Calculated properties

Within r2SCAN-D4//ωB97X-D3(BJ), dissociative ionization of gaseous Zn(O$_{2}$CH) by electron impact yielding Zn⁺ + O$_{2}$CH + 2 e⁻ (remark: not checked against measurements) is found to have a thermochemical threshold energy at 0 K of 11.53 eV.
Within B2GP-PLYP-D3(BJ)//ωB97X-D3(BJ), the gas-phase dissociative ionization e⁻ + MoCl(PMe3)2 → Mo(PMe3)2⁺ + Cl + 2 e⁻ (remark: not checked against measurements) is found to have a thermochemical threshold energy at 0 K of 8.99 eV.
Within B2GP-PLYP-D3(BJ)//ωB97X-D3(BJ), the loss of H⁻ from SiH(CF$_{3}$) on gas-phase electron attachment to leave neutral Si(CF$_{3}$) (remark: not checked against measurements) is found to have a thermochemical threshold energy at 0 K of 2.66 eV.
the gas-phase dissociative electron attachment e⁻ + AlCl3(NH3) → AlCl2(NH3)⁻ (as loosely held pieces) + Cl was studied in r2SCAN-D4//ωB97X-D3(BJ) (remark: not checked against measurements), where its thermochemical threshold energy at 0 K equals 4.12 eV.